First-principles data

RPBE//rev-vdW-DF2 run on H2* → 2 H* on Cl-precovered Mo(110) (5.3 Cl/nm²), 1.12 nm² cell (remark: not checked against measurements) finished: reaction energy (each species adsorbed separately) = -0.99 eV
r²SCAN+rVV10 run on Si(100)-(2×1), with one H on each dimer atom, reaction SnCl4 → SnCl3* + Cl*, 1.18 nm² cell (remark: not checked against measurements) finished: reaction energy (from the separated reactants to the adsorbed products) = -0.88 eV
r²SCAN+rVV10//rev-vdW-DF2 run on the reaction CH2NH2* → CH2NH* + H* on Ru(0001) (remark: not checked against measurements) finished: reaction energy (each species adsorbed separately) = -0.23 eV
RPBE//rev-vdW-DF2 run on SiHI3* dissociation to SiHI2* + I* on Si-terminated RhSi(011), a MnP-type structure indexed with b < a < c (remark: not checked against measurements) finished: reaction energy (each species adsorbed separately) = -1.56 eV
rev-vdW-DF2//r²SCAN+rVV10 run on amorphous SiO2 with 4.1×10¹⁴ OH/cm², reaction [C4H11O2Si]* + Mo(CO)6 → [C4H11O2Si]Mo(CO)5* + CO at a full inhibitor layer of butyltrihydroxysilane (bound by Si(nBu)(OH)3 + H* → SiC4H11O2* + H2O; 2.8 per nm²), 1.45 nm² cell (remark: not checked against measurements; one patch of a glass that a learned potential made; the separated products may be too high; the slab has a lower form) finished: reaction energy (from the separated reactants to the separated products) = 0.50 eV
rev-vdW-DF2//r²SCAN+rVV10 run on W(110) with 5.3×10¹⁴ cm⁻² Cl adsorbed on the terrace, etch step *WCl4 + *Cl → WCl5(g) (the W is an adatom, and takes Cl from the terrace), 1.13 nm² cell (remark: not checked against measurements) finished: reaction energy (to the adsorbed products, before desorption) = 0.39 eV
optB88-vdW//rev-vdW-DF2 run on CHC* → C2* + H* on the Al-terminated RuAl(100) surface (remark: not checked against measurements) finished: reaction energy (each species adsorbed separately) = 0.20 eV
r²SCAN+rVV10//rev-vdW-DF2 run on O2* dissociation to 2 O* on Cp/Rh(111) at 1.3 Cp/nm², 1.57 nm² cell (remark: not checked against measurements; the slab's lower magnetic state isn't used) finished: reaction energy (each species adsorbed separately) = -2.78 eV
rev-vdW-DF2 run on dissociation step *Al(CH3)3 → *Al(CH3)2 + *CH3 on the (110) facet of NiAl terminated by both Al and Ni (remark: this method puts whole depositions too far uphill) finished: reaction energy (each species adsorbed separately) = -0.11 eV
rev-vdW-DF2//r²SCAN+rVV10 run on H-terminated Si(001)-(2×1) apart from the reaction site, with one subsurface P atom directly below the reaction site, reaction Cl* + H* → HCl(g) (recombinative desorption) at the two atoms of one dimer (Si-Cl and Si-H), 2.36 nm² cell (remark: not checked against measurements) finished: reaction energy (to the separated products) = 1.99 eV, reaction energy (to the adsorbed products, before desorption) = 1.82 eV, desorption energy of the gaseous product = 0.17 eV
rev-vdW-DF2//r²SCAN+rVV10 run on amorphous HfO2 with 6.7×10¹⁴ OH/cm², reaction O-H* + HfCl4 → O-HfCl3* + HCl at a full inhibitor layer of hexanethiol (bound by HexSH + OH* → C6H13S* + H2O; 4.2 per nm²), 1.19 nm² cell (remark: not checked against measurements; one patch of a glass that a learned potential made; the separated products may be too high) finished: reaction energy (from the separated reactants to the separated products) = 0.38 eV
r²SCAN+rVV10//rev-vdW-DF2 run on reaction Ir(C2H4)(Cp)* → Ir(C2H4)* + (Cp)* on Ir(111) (remark: this method puts whole depositions too far uphill) finished: reaction energy (each species adsorbed separately) = -0.41 eV